Relaxed structures from a DFT study of these cases:
- a 2-atom Ni cluster on TiN(111), with a full layer of F in the places of the next N
- a single Ni adatom on TiN(111), with a full layer of F in the places of the next N
- a 3-atom Ni cluster on TiN(111), with a full layer of F in the places of the next N
- a 4-atom Ni cluster on TiN(111), with a full layer of F in the places of the next N
- a 5-atom Ni cluster on TiN(111), with a full layer of F in the places of the next N
- a 6-atom Ni cluster on TiN(111), with a full layer of F in the places of the next N

They can include metastable forms and reference structures, such as a clean host or a free molecule. Learned potentials proposed many of the starting structures, and made any amorphous part.

A slab (F12N36NiO12Ti48), relaxed in r2SCAN+rVV10 with the first 48 atoms held:
109
Lattice="10.3475 0 0 -5.1737 8.9612 0 0 0 27.9" pbc="T T F"
O 1.725 0 2
O 6.898 0 2
O -0.862 1.494 2
O 4.311 1.494 2
O 1.725 2.987 2
O 6.898 2.987 2
O -0.862 4.481 2
O 4.311 4.481 2
O -3.449 5.974 2
O 1.725 5.974 2
O -0.862 7.468 2
O 4.311 7.468 2
Ti 3.449 0 2.95
Ti 8.623 0 2.95
Ti 0.862 1.494 2.95
Ti 6.036 1.494 2.95
Ti -1.725 2.987 2.95
Ti 3.449 2.987 2.95
Ti 0.862 4.481 2.95
Ti 6.036 4.481 2.95
Ti -1.725 5.974 2.95
Ti 3.449 5.974 2.95
Ti -4.312 7.468 2.95
Ti 0.862 7.468 2.95
N 0 0 4.17
N 5.174 0 4.17
N 2.587 1.494 4.17
N 7.761 1.494 4.17
N 0 2.987 4.17
N 5.174 2.987 4.17
N -2.587 4.481 4.17
N 2.587 4.481 4.17
N 0 5.974 4.17
N 5.174 5.974 4.17
N -2.587 7.468 4.17
N 2.587 7.468 4.17
Ti 1.725 0 5.389
Ti 6.898 0 5.389
Ti -0.862 1.494 5.389
Ti 4.311 1.494 5.389
Ti 1.725 2.987 5.389
Ti 6.898 2.987 5.389
Ti -0.862 4.481 5.389
Ti 4.311 4.481 5.389
Ti -3.449 5.974 5.389
Ti 1.725 5.974 5.389
Ti -0.862 7.468 5.389
Ti 4.311 7.468 5.389
N 0.859 1.497 6.616
N 6.039 1.49 6.632
N 3.449 2.987 6.619
N 8.619 2.992 6.627
N 0.858 4.482 6.632
N 6.04 4.485 6.625
N -1.725 5.968 6.629
N 3.451 5.98 6.625
N -4.31 7.47 6.631
N 0.869 7.467 6.627
N -1.72 8.96 6.616
N 3.444 8.957 6.629
Ti 2.574 1.471 7.838
Ti -0.009 0.018 7.865
Ti 7.769 1.494 7.881
Ti -0.004 2.984 7.878
Ti 5.19 2.998 7.854
Ti 2.588 4.5 7.854
Ti 7.749 4.476 7.875
Ti -0.004 5.982 7.881
Ti 5.18 5.985 7.868
Ti -2.567 7.469 7.865
Ti 2.589 7.456 7.875
Ti 0 8.956 7.878
N 9.477 1.503 9.039
N 4.31 4.478 9.022
N -0.85 7.465 9.039
N 1.73 0.01 9.069
N 6.891 0.025 9.118
N 4.31 1.483 9.081
N 1.716 2.981 9.081
N 6.909 3.008 9.101
N -0.837 4.487 9.119
N 6.876 5.936 9.119
N 1.737 5.993 9.101
N 4.29 7.429 9.119
Ti 3.434 2.962 10.087
Ti 8.664 0.03 10.166
Ti 0.808 1.479 10.165
Ti 6.032 1.568 10.234
Ti -1.698 2.96 10.176
Ti 0.929 4.514 10.235
Ti -1.72 6.025 10.166
Ti -4.297 7.492 10.156
Ti 0.826 7.477 10.176
Ti -1.71 8.907 10.165
Ti 5.94 4.42 10.252
Ti 3.445 5.86 10.253
F 0.009 0 11.443
F 5.173 0.028 11.433
F 2.559 1.446 11.353
F 7.791 1.472 11.437
F 0.024 3 11.433
F -2.564 4.504 11.368
F -0.034 5.99 11.437
F -2.591 7.475 11.444
F 2.596 7.5 11.368
F 5.255 6.115 11.466
F 5.599 2.984 11.892
F 2.37 4.851 11.894
Ni 3.982 3.913 12.071

A slab (F12N36NiO12Ti48), relaxed in r2SCAN+rVV10 with the first 48 atoms held:
109
Lattice="10.3475 0 0 -5.1737 8.9612 0 0 0 27.9" pbc="T T F"
O 1.725 0 2
O 6.898 0 2
O -0.862 1.494 2
O 4.311 1.494 2
O 1.725 2.987 2
O 6.898 2.987 2
O -0.862 4.481 2
O 4.311 4.481 2
O -3.449 5.974 2
O 1.725 5.974 2
O -0.862 7.468 2
O 4.311 7.468 2
Ti 3.449 0 2.95
Ti 8.623 0 2.95
Ti 0.862 1.494 2.95
Ti 6.036 1.494 2.95
Ti -1.725 2.987 2.95
Ti 3.449 2.987 2.95
Ti 0.862 4.481 2.95
Ti 6.036 4.481 2.95
Ti -1.725 5.974 2.95
Ti 3.449 5.974 2.95
Ti -4.312 7.468 2.95
Ti 0.862 7.468 2.95
N 0 0 4.17
N 5.174 0 4.17
N 2.587 1.494 4.17
N 7.761 1.494 4.17
N 0 2.987 4.17
N 5.174 2.987 4.17
N -2.587 4.481 4.17
N 2.587 4.481 4.17
N 0 5.974 4.17
N 5.174 5.974 4.17
N -2.587 7.468 4.17
N 2.587 7.468 4.17
Ti 1.725 0 5.389
Ti 6.898 0 5.389
Ti -0.862 1.494 5.389
Ti 4.311 1.494 5.389
Ti 1.725 2.987 5.389
Ti 6.898 2.987 5.389
Ti -0.862 4.481 5.389
Ti 4.311 4.481 5.389
Ti -3.449 5.974 5.389
Ti 1.725 5.974 5.389
Ti -0.862 7.468 5.389
Ti 4.311 7.468 5.389
N 3.455 0.003 6.628
N 8.624 0.005 6.632
N 0.86 1.499 6.626
N 6.033 1.487 6.626
N -1.719 2.984 6.628
N 3.45 2.982 6.632
N 0.856 4.481 6.625
N 6.034 4.476 6.616
N -1.729 5.974 6.63
N 3.449 5.974 6.619
N -4.314 7.473 6.616
N 0.856 7.468 6.624
Ti 5.2 5.974 7.838
Ti 2.568 7.476 7.85
Ti 0.005 0.004 7.88
Ti 2.582 1.486 7.881
Ti 7.756 1.501 7.881
Ti 0.009 2.995 7.872
Ti 5.179 2.986 7.875
Ti 2.569 4.471 7.856
Ti 7.748 4.464 7.867
Ti -0.014 5.974 7.868
Ti -2.599 7.485 7.861
Ti 0.01 8.952 7.877
N 1.72 0.013 9.038
N 6.895 2.975 9.038
N 1.727 5.975 9.022
N 4.292 1.512 9.12
N 9.466 1.473 9.12
N 1.701 2.988 9.099
N -0.819 4.481 9.121
N 4.321 4.476 9.08
N 6.886 5.973 9.068
N -0.818 7.467 9.119
N 4.322 7.473 9.081
N 1.701 8.96 9.1
Ti 3.478 5.975 10.087
Ti 0.873 1.46 10.175
Ti 6.046 1.532 10.176
Ti 3.384 3.031 10.236
Ti 8.577 3.006 10.165
Ti 6.073 4.439 10.165
Ti -1.754 5.978 10.156
Ti -4.266 7.505 10.165
Ti -1.774 8.937 10.166
Ti 3.381 8.915 10.238
Ti 0.967 4.533 10.255
Ti 0.97 7.416 10.257
F 5.141 0.008 11.365
F 2.59 1.455 11.436
F 7.763 1.53 11.438
F -0.032 2.979 11.368
F 5.149 3.001 11.435
F 7.756 4.487 11.44
F 5.229 5.974 11.352
F -2.591 7.46 11.448
F 5.15 8.945 11.43
F -0.162 5.974 11.464
F 2.374 4.109 11.899
F 2.369 7.84 11.904
Ni 2.379 5.974 12.075

A slab (F12N36NiO12Ti48), relaxed in r2SCAN+rVV10 with the first 48 atoms held:
109
Lattice="10.3475 0 0 -5.1737 8.9612 0 0 0 27.9" pbc="T T F"
O 1.725 0 2
O 6.898 0 2
O -0.862 1.494 2
O 4.311 1.494 2
O 1.725 2.987 2
O 6.898 2.987 2
O -0.862 4.481 2
O 4.311 4.481 2
O -3.449 5.974 2
O 1.725 5.974 2
O -0.862 7.468 2
O 4.311 7.468 2
Ti 3.449 0 2.95
Ti 8.623 0 2.95
Ti 0.862 1.494 2.95
Ti 6.036 1.494 2.95
Ti -1.725 2.987 2.95
Ti 3.449 2.987 2.95
Ti 0.862 4.481 2.95
Ti 6.036 4.481 2.95
Ti -1.725 5.974 2.95
Ti 3.449 5.974 2.95
Ti -4.312 7.468 2.95
Ti 0.862 7.468 2.95
N 0 0 4.17
N 5.174 0 4.17
N 2.587 1.494 4.17
N 7.761 1.494 4.17
N 0 2.987 4.17
N 5.174 2.987 4.17
N -2.587 4.481 4.17
N 2.587 4.481 4.17
N 0 5.974 4.17
N 5.174 5.974 4.17
N -2.587 7.468 4.17
N 2.587 7.468 4.17
Ti 1.725 0 5.389
Ti 6.898 0 5.389
Ti -0.862 1.494 5.389
Ti 4.311 1.494 5.389
Ti 1.725 2.987 5.389
Ti 6.898 2.987 5.389
Ti -0.862 4.481 5.389
Ti 4.311 4.481 5.389
Ti -3.449 5.974 5.389
Ti 1.725 5.974 5.389
Ti -0.862 7.468 5.389
Ti 4.311 7.468 5.389
N 3.456 -0.001 6.628
N 0.863 1.493 6.613
N 6.034 1.488 6.628
N 3.451 2.983 6.619
N 8.618 2.987 6.622
N 0.86 4.485 6.625
N 6.036 4.48 6.613
N -1.711 5.984 6.622
N 3.446 5.979 6.625
N -4.309 7.472 6.622
N 0.863 7.467 6.634
N 3.434 8.955 6.622
Ti 10.335 0.006 7.842
Ti -2.586 4.494 7.842
Ti 2.577 1.499 7.862
Ti 7.76 1.495 7.871
Ti -0.003 2.98 7.861
Ti 5.174 2.998 7.862
Ti 2.59 4.475 7.854
Ti 0.011 5.987 7.9
Ti 5.181 5.973 7.862
Ti -2.587 7.469 7.87
Ti 2.57 7.464 7.899
Ti 0.01 8.943 7.894
N 9.479 1.497 9.047
N -3.449 5.981 9.047
N 1.73 0.008 9.077
N 4.31 1.496 9.068
N 1.732 2.972 9.057
N 6.889 2.986 9.077
N -0.861 4.486 9.07
N 4.321 4.467 9.057
N 1.713 5.995 9.124
N -0.836 7.47 9.145
N 4.306 7.469 9.07
N 1.709 8.94 9.145
Ti 0.839 1.489 10.144
Ti 8.62 2.989 10.145
Ti 6.051 4.498 10.144
Ti -4.312 7.472 10.145
Ti 3.503 0.028 10.234
Ti 8.64 0.025 10.162
Ti 5.984 1.461 10.235
Ti 3.446 2.994 10.177
Ti 0.888 4.445 10.15
Ti 3.467 5.934 10.15
Ti -1.755 5.972 10.162
Ti 0.85 7.489 10.43
F 0.018 0.004 11.397
F 2.465 1.542 11.404
F 7.796 1.536 11.411
F -0.012 2.968 11.39
F 5.193 3.117 11.405
F 2.588 4.479 11.427
F 7.749 4.467 11.397
F -0.108 5.741 11.373
F 5.196 5.975 11.39
F 2.842 7.445 11.373
F -2.642 7.458 11.411
Ni 5.1 0.127 11.925
F 0.786 7.599 12.574

A slab (F12N36NiO12Ti48), relaxed in RPBE with the first 48 atoms held:
109
Lattice="10.3475 0 0 -5.1737 8.9612 0 0 0 27.9" pbc="T T F"
O 1.725 0 2
O 6.898 0 2
O -0.862 1.494 2
O 4.311 1.494 2
O 1.725 2.987 2
O 6.898 2.987 2
O -0.862 4.481 2
O 4.311 4.481 2
O -3.449 5.974 2
O 1.725 5.974 2
O -0.862 7.468 2
O 4.311 7.468 2
Ti 3.449 0 2.95
Ti 8.623 0 2.95
Ti 0.862 1.494 2.95
Ti 6.036 1.494 2.95
Ti -1.725 2.987 2.95
Ti 3.449 2.987 2.95
Ti 0.862 4.481 2.95
Ti 6.036 4.481 2.95
Ti -1.725 5.974 2.95
Ti 3.449 5.974 2.95
Ti -4.312 7.468 2.95
Ti 0.862 7.468 2.95
N 0 0 4.17
N 5.174 0 4.17
N 2.587 1.494 4.17
N 7.761 1.494 4.17
N 0 2.987 4.17
N 5.174 2.987 4.17
N -2.587 4.481 4.17
N 2.587 4.481 4.17
N 0 5.974 4.17
N 5.174 5.974 4.17
N -2.587 7.468 4.17
N 2.587 7.468 4.17
Ti 1.725 0 5.389
Ti 6.898 0 5.389
Ti -0.862 1.494 5.389
Ti 4.311 1.494 5.389
Ti 1.725 2.987 5.389
Ti 6.898 2.987 5.389
Ti -0.862 4.481 5.389
Ti 4.311 4.481 5.389
Ti -3.449 5.974 5.389
Ti 1.725 5.974 5.389
Ti -0.862 7.468 5.389
Ti 4.311 7.468 5.389
N 3.454 0.003 6.663
N 8.624 0.004 6.665
N 0.86 1.5 6.66
N 6.034 1.487 6.66
N -1.719 2.984 6.663
N 3.45 2.983 6.665
N 0.856 4.481 6.658
N 6.034 4.477 6.65
N -1.727 5.974 6.665
N 3.449 5.974 6.653
N -4.314 7.472 6.65
N 0.856 7.468 6.658
Ti 0.004 0.004 7.928
Ti 2.582 1.488 7.93
Ti 7.756 1.499 7.93
Ti 0.01 2.997 7.925
Ti 5.178 2.985 7.924
Ti 2.569 4.473 7.907
Ti 7.749 4.466 7.915
Ti -0.01 5.974 7.924
Ti 5.197 5.974 7.892
Ti -2.599 7.483 7.909
Ti 2.568 7.474 7.902
Ti 0.01 8.951 7.929
N 1.72 0.01 9.11
N 6.894 2.977 9.11
N 1.73 5.975 9.108
N 6.888 5.973 9.144
N 4.293 1.51 9.197
N 9.467 1.476 9.197
N 1.703 2.994 9.18
N -0.82 4.482 9.202
N 4.317 4.473 9.158
N -0.819 7.466 9.201
N 4.318 7.476 9.159
N 1.703 8.955 9.18
Ti 3.476 5.975 10.189
Ti 0.875 1.46 10.27
Ti 6.049 1.531 10.271
Ti 3.388 3.024 10.336
Ti 8.574 3.006 10.26
Ti 6.072 4.441 10.261
Ti -1.755 5.978 10.257
Ti -4.269 7.504 10.261
Ti -1.776 8.938 10.261
Ti 3.385 8.923 10.337
Ti 0.968 4.534 10.363
Ti 0.97 7.415 10.365
F 5.129 0.019 11.514
F -0.044 2.968 11.516
F 5.228 5.974 11.506
F 2.588 1.442 11.587
F 7.761 1.544 11.588
F 5.153 3.003 11.584
F 7.749 4.483 11.59
F -0.181 5.974 11.625
F -2.598 7.465 11.596
F 5.153 8.944 11.58
F 2.376 4.081 12.082
F 2.374 7.867 12.085
Ni 2.393 5.974 12.24

A slab (F12N36Ni2O12Ti48, net moment 2.4 μB), relaxed in r2SCAN+rVV10 with the first 48 atoms held:
110
Lattice="10.3475 0 0 -5.1737 8.9612 0 0 0 27.9" pbc="T T F"
O 1.725 0 2
O 6.898 0 2
O -0.862 1.494 2
O 4.311 1.494 2
O 1.725 2.987 2
O 6.898 2.987 2
O -0.862 4.481 2
O 4.311 4.481 2
O -3.449 5.974 2
O 1.725 5.974 2
O -0.862 7.468 2
O 4.311 7.468 2
Ti 3.449 0 2.95
Ti 8.623 0 2.95
Ti 0.862 1.494 2.95
Ti 6.036 1.494 2.95
Ti -1.725 2.987 2.95
Ti 3.449 2.987 2.95
Ti 0.862 4.481 2.95
Ti 6.036 4.481 2.95
Ti -1.725 5.974 2.95
Ti 3.449 5.974 2.95
Ti -4.312 7.468 2.95
Ti 0.862 7.468 2.95
N 0 0 4.17
N 5.174 0 4.17
N 2.587 1.494 4.17
N 7.761 1.494 4.17
N 0 2.987 4.17
N 5.174 2.987 4.17
N -2.587 4.481 4.17
N 2.587 4.481 4.17
N 0 5.974 4.17
N 5.174 5.974 4.17
N -2.587 7.468 4.17
N 2.587 7.468 4.17
Ti 1.725 0 5.389
Ti 6.898 0 5.389
Ti -0.862 1.494 5.389
Ti 4.311 1.494 5.389
Ti 1.725 2.987 5.389
Ti 6.898 2.987 5.389
Ti -0.862 4.481 5.389
Ti 4.311 4.481 5.389
Ti -3.449 5.974 5.389
Ti 1.725 5.974 5.389
Ti -0.862 7.468 5.389
Ti 4.311 7.468 5.389
N 3.45 0.001 6.633
N 8.625 0 6.625
N 0.861 1.49 6.624
N 6.035 1.496 6.625
N -1.725 2.987 6.633
N 3.452 2.987 6.623
N 0.861 4.482 6.624
N 6.035 4.48 6.623
N -1.722 5.975 6.623
N 3.448 5.976 6.633
N -4.313 7.472 6.625
N 0.862 7.466 6.624
Ti 10.345 0.002 7.876
Ti 2.58 1.502 7.871
Ti 7.755 1.483 7.873
Ti 0.01 2.984 7.873
Ti 5.176 2.99 7.87
Ti 2.582 4.472 7.872
Ti 7.754 4.49 7.873
Ti 0.002 5.976 7.868
Ti 5.184 5.975 7.871
Ti -2.591 7.46 7.872
Ti 2.58 7.479 7.876
Ti 0.013 8.96 7.876
N 6.898 -0.001 9.043
N 1.725 2.986 9.038
N -3.449 5.974 9.038
N 1.711 0.001 9.096
N 4.32 1.503 9.1
N 9.487 1.482 9.103
N 6.889 2.989 9.099
N -0.855 4.494 9.095
N 4.32 4.467 9.088
N 1.715 5.975 9.1
N -0.854 7.46 9.094
N 4.31 7.481 9.11
Ti 8.58 0.009 10.181
Ti 0.887 1.537 10.175
Ti 6.055 1.456 10.174
Ti -1.717 3.001 10.158
Ti 3.4 2.989 10.175
Ti 0.89 4.439 10.175
Ti 6.057 4.524 10.174
Ti 3.459 5.949 10.157
Ti -1.774 5.983 10.175
Ti -4.282 7.425 10.176
Ti 0.872 7.507 10.172
Ti -1.73 8.957 10.169
F 0.005 0.001 11.376
F 5.149 0.003 11.447
F 2.595 1.483 11.445
F 5.178 2.988 11.382
F 0.004 5.975 11.383
F -0.023 2.991 11.455
F -2.576 4.466 11.451
F 2.597 4.499 11.459
F 5.15 5.975 11.456
F 2.592 7.375 11.539
F -2.58 7.482 11.452
F 7.763 1.592 11.553
Ni 7.843 1.092 13.534
Ni 2.674 7.857 13.524

A slab (F12N36Ni2O12Ti48, net moment 2.4 μB), relaxed in r2SCAN+rVV10 with the first 48 atoms held:
110
Lattice="10.3475 0 0 -5.1737 8.9612 0 0 0 27.9" pbc="T T F"
O 1.725 0 2
O 6.898 0 2
O -0.862 1.494 2
O 4.311 1.494 2
O 1.725 2.987 2
O 6.898 2.987 2
O -0.862 4.481 2
O 4.311 4.481 2
O -3.449 5.974 2
O 1.725 5.974 2
O -0.862 7.468 2
O 4.311 7.468 2
Ti 3.449 0 2.95
Ti 8.623 0 2.95
Ti 0.862 1.494 2.95
Ti 6.036 1.494 2.95
Ti -1.725 2.987 2.95
Ti 3.449 2.987 2.95
Ti 0.862 4.481 2.95
Ti 6.036 4.481 2.95
Ti -1.725 5.974 2.95
Ti 3.449 5.974 2.95
Ti -4.312 7.468 2.95
Ti 0.862 7.468 2.95
N 0 0 4.17
N 5.174 0 4.17
N 2.587 1.494 4.17
N 7.761 1.494 4.17
N 0 2.987 4.17
N 5.174 2.987 4.17
N -2.587 4.481 4.17
N 2.587 4.481 4.17
N 0 5.974 4.17
N 5.174 5.974 4.17
N -2.587 7.468 4.17
N 2.587 7.468 4.17
Ti 1.725 0 5.389
Ti 6.898 0 5.389
Ti -0.862 1.494 5.389
Ti 4.311 1.494 5.389
Ti 1.725 2.987 5.389
Ti 6.898 2.987 5.389
Ti -0.862 4.481 5.389
Ti 4.311 4.481 5.389
Ti -3.449 5.974 5.389
Ti 1.725 5.974 5.389
Ti -0.862 7.468 5.389
Ti 4.311 7.468 5.389
N 3.452 0.002 6.623
N 8.623 0.001 6.633
N 0.862 1.497 6.623
N 6.035 1.492 6.623
N -1.721 2.986 6.624
N 3.451 2.989 6.633
N 0.863 4.479 6.623
N 6.034 4.483 6.623
N -1.724 5.975 6.631
N 3.453 5.975 6.624
N 0.862 7.471 6.623
N 6.034 7.467 6.622
Ti 0.01 0 7.872
Ti 5.175 0.001 7.871
Ti 2.582 1.487 7.872
Ti 7.754 1.503 7.874
Ti 0.002 2.99 7.869
Ti 5.186 2.987 7.875
Ti 2.582 4.49 7.873
Ti 7.755 4.47 7.867
Ti 0.014 5.973 7.868
Ti 5.177 5.976 7.871
Ti -2.594 7.479 7.871
Ti 2.582 7.459 7.874
N 1.724 0.001 9.041
N 6.896 2.986 9.039
N 1.726 5.976 9.041
N -0.858 1.505 9.101
N 4.319 1.486 9.1
N 1.714 2.989 9.097
N -0.855 4.471 9.097
N 4.326 4.489 9.106
N 6.883 5.976 9.09
N -0.855 7.482 9.094
N 4.317 7.459 9.099
N 1.711 8.955 9.102
Ti -1.734 5.986 10.134
Ti 3.401 0.006 10.176
Ti 0.892 1.452 10.177
Ti 6.062 1.533 10.177
Ti 3.446 2.986 10.172
Ti 8.574 2.985 10.17
Ti 6.067 4.442 10.181
Ti 0.893 4.517 10.169
Ti 3.402 5.975 10.178
Ti 0.888 7.428 10.181
Ti -4.29 7.51 10.175
Ti 3.447 8.96 10.172
F 10.333 0.002 11.444
F 7.774 1.486 11.447
F -0.005 2.999 11.381
F 5.162 2.992 11.445
F 2.592 4.468 11.447
F 5.181 5.973 11.375
F -2.569 7.442 11.447
F -0.001 8.956 11.375
F 2.596 1.508 11.45
F -2.497 4.524 11.528
F -0.078 5.923 11.518
F 2.593 7.481 11.451
Ni -1.234 5.119 13.199
Ni -1.182 5.005 15.324

A slab (F12N36Ni2O12Ti48, net moment 2.3 μB), relaxed in r2SCAN+rVV10 with the first 48 atoms held:
110
Lattice="10.3475 0 0 -5.1737 8.9612 0 0 0 27.9" pbc="T T F"
O 1.725 0 2
O 6.898 0 2
O -0.862 1.494 2
O 4.311 1.494 2
O 1.725 2.987 2
O 6.898 2.987 2
O -0.862 4.481 2
O 4.311 4.481 2
O -3.449 5.974 2
O 1.725 5.974 2
O -0.862 7.468 2
O 4.311 7.468 2
Ti 3.449 0 2.95
Ti 8.623 0 2.95
Ti 0.862 1.494 2.95
Ti 6.036 1.494 2.95
Ti -1.725 2.987 2.95
Ti 3.449 2.987 2.95
Ti 0.862 4.481 2.95
Ti 6.036 4.481 2.95
Ti -1.725 5.974 2.95
Ti 3.449 5.974 2.95
Ti -4.312 7.468 2.95
Ti 0.862 7.468 2.95
N 0 0 4.17
N 5.174 0 4.17
N 2.587 1.494 4.17
N 7.761 1.494 4.17
N 0 2.987 4.17
N 5.174 2.987 4.17
N -2.587 4.481 4.17
N 2.587 4.481 4.17
N 0 5.974 4.17
N 5.174 5.974 4.17
N -2.587 7.468 4.17
N 2.587 7.468 4.17
Ti 1.725 0 5.389
Ti 6.898 0 5.389
Ti -0.862 1.494 5.389
Ti 4.311 1.494 5.389
Ti 1.725 2.987 5.389
Ti 6.898 2.987 5.389
Ti -0.862 4.481 5.389
Ti 4.311 4.481 5.389
Ti -3.449 5.974 5.389
Ti 1.725 5.974 5.389
Ti -0.862 7.468 5.389
Ti 4.311 7.468 5.389
N 8.621 0.003 6.624
N 0.862 1.494 6.633
N 6.039 1.494 6.624
N 3.447 2.991 6.625
N 8.622 2.985 6.623
N 0.867 4.481 6.625
N 6.037 4.481 6.633
N -1.726 5.977 6.624
N 3.447 5.971 6.624
N -4.308 7.468 6.624
N 0.863 7.469 6.633
N -1.726 8.959 6.623
Ti 5.168 0.009 7.873
Ti 2.597 1.494 7.873
Ti 7.762 1.496 7.87
Ti -0.005 2.996 7.873
Ti 5.168 2.98 7.873
Ti -2.576 4.48 7.873
Ti 2.588 4.483 7.872
Ti -0.004 5.966 7.872
Ti 5.167 5.982 7.873
Ti -2.585 7.47 7.871
Ti 2.597 7.466 7.874
Ti 5.169 8.953 7.873
N 4.316 1.486 9.029
N -0.871 4.481 9.029
N 4.315 7.474 9.03
N 6.904 0.011 9.101
N 9.474 1.494 9.097
N 1.732 3.001 9.11
N 6.906 2.978 9.098
N 4.296 4.482 9.106
N -3.443 5.984 9.101
N 1.733 5.962 9.107
N -0.874 7.47 9.097
N -3.443 8.952 9.098
Ti 3.473 0.043 10.177
Ti 0.859 1.489 10.169
Ti 5.986 1.499 10.178
Ti 3.492 2.921 10.165
Ti -1.699 3.029 10.177
Ti 0.784 4.485 10.164
Ti 6.035 4.478 10.17
Ti -1.694 5.934 10.178
Ti 3.488 6.04 10.166
Ti 0.858 7.466 10.17
Ti 5.985 7.471 10.178
Ti 3.478 8.92 10.178
F 0.01 0.017 11.449
F 7.761 1.495 11.37
F 2.587 4.482 11.447
F 7.744 4.482 11.442
F 5.178 5.958 11.45
F -2.586 7.469 11.369
F 2.571 7.463 11.448
F 0.01 8.947 11.443
F 2.57 1.504 11.45
F 0.018 2.979 11.451
F 5.176 3.006 11.455
F 0.016 5.985 11.456
Ni 2.566 4.459 13.464
Ni 2.602 4.486 15.562

A slab (F12N36Ni2O12Ti48), relaxed in r2SCAN+rVV10 with the first 48 atoms held:
110
Lattice="10.3475 0 0 -5.1737 8.9612 0 0 0 27.9" pbc="T T F"
O 1.725 0 2
O 6.898 0 2
O -0.862 1.494 2
O 4.311 1.494 2
O 1.725 2.987 2
O 6.898 2.987 2
O -0.862 4.481 2
O 4.311 4.481 2
O -3.449 5.974 2
O 1.725 5.974 2
O -0.862 7.468 2
O 4.311 7.468 2
Ti 3.449 0 2.95
Ti 8.623 0 2.95
Ti 0.862 1.494 2.95
Ti 6.036 1.494 2.95
Ti -1.725 2.987 2.95
Ti 3.449 2.987 2.95
Ti 0.862 4.481 2.95
Ti 6.036 4.481 2.95
Ti -1.725 5.974 2.95
Ti 3.449 5.974 2.95
Ti -4.312 7.468 2.95
Ti 0.862 7.468 2.95
N 0 0 4.17
N 5.174 0 4.17
N 2.587 1.494 4.17
N 7.761 1.494 4.17
N 0 2.987 4.17
N 5.174 2.987 4.17
N -2.587 4.481 4.17
N 2.587 4.481 4.17
N 0 5.974 4.17
N 5.174 5.974 4.17
N -2.587 7.468 4.17
N 2.587 7.468 4.17
Ti 1.725 0 5.389
Ti 6.898 0 5.389
Ti -0.862 1.494 5.389
Ti 4.311 1.494 5.389
Ti 1.725 2.987 5.389
Ti 6.898 2.987 5.389
Ti -0.862 4.481 5.389
Ti 4.311 4.481 5.389
Ti -3.449 5.974 5.389
Ti 1.725 5.974 5.389
Ti -0.862 7.468 5.389
Ti 4.311 7.468 5.389
N 0.868 1.498 6.621
N 6.02 1.486 6.616
N -1.723 2.987 6.604
N 3.444 2.987 6.632
N 0.868 4.477 6.621
N 6.02 4.489 6.616
N -1.721 5.979 6.629
N 3.45 5.979 6.624
N -4.305 7.472 6.625
N 0.869 7.464 6.625
N -1.724 8.957 6.624
N 3.453 8.956 6.629
Ti 7.744 1.506 7.827
Ti 7.744 4.468 7.826
Ti 0.021 0.007 7.859
Ti 2.582 1.463 7.876
Ti -0.019 2.987 7.856
Ti 5.18 2.987 7.866
Ti 2.582 4.512 7.874
Ti 0.021 5.967 7.86
Ti 5.161 5.991 7.865
Ti -2.576 7.482 7.9
Ti 2.597 7.453 7.901
Ti -0.013 8.945 7.864
N 6.883 2.987 8.996
N 1.742 0.016 9.098
N -0.837 1.515 9.065
N 4.31 1.459 9.113
N 1.722 2.988 9.06
N -0.837 4.459 9.066
N 4.31 4.515 9.113
N 1.743 5.958 9.1
N 6.889 5.982 9.059
N 4.287 7.433 9.125
N -0.887 7.503 9.125
N 1.715 8.954 9.059
Ti 8.639 0.047 10.125
Ti 6.079 1.517 10.139
Ti 8.545 2.988 10.124
Ti 6.08 4.457 10.139
Ti -1.709 5.927 10.125
Ti 0.932 1.516 10.248
Ti 3.432 2.987 10.186
Ti 0.934 4.458 10.249
Ti 0.855 7.429 10.161
Ti -4.318 7.508 10.162
Ti 3.381 0.053 10.382
Ti 3.382 5.921 10.382
F 5.316 0.008 11.342
F -0.205 2.987 11.349
F 5.317 5.967 11.342
F 10.299 0.007 11.419
F 7.77 1.508 11.394
F 5.277 2.987 11.387
F -2.578 4.467 11.395
F -0.049 5.968 11.418
F -2.656 7.22 11.353
F 2.516 7.716 11.352
Ni 2.49 1.883 12.048
Ni 2.49 4.095 12.048
F 3.119 0.232 12.422
F 3.125 5.743 12.423
